Simulation summary

## gallium on the silicon site near the interface of SiO<sub>2</sub> on polar-face GaN, interface 2 between GaN (N face, (000-1)) and amorphous SiO<sub>2</sub>, 1.3 Å into the SiO<sub>2</sub>, mixed site with 1 N and 3 O neighbours
HSE results
remark: one site in one model; this method missed its lab check
isotropic hyperfine coupling constant A<sub>iso</sub> of the 17O nucleus with the most spin density, charge state 0: -66.8 MHz

## zinc on the hafnium site near the interface of a-HfO<sub>2</sub> on a-In<sub>3</sub>GaZn<sub>2</sub>O<sub>8</sub>, a-HfO<sub>2</sub> side, 2.0 Å from interface 1, site with 8 O nearest neighbors
HSE results
remark: one site in one model; this method missed its lab check
isotropic hyperfine coupling constant A<sub>iso</sub> of the 17O nucleus with the most spin density, charge state +1: -48.3 MHz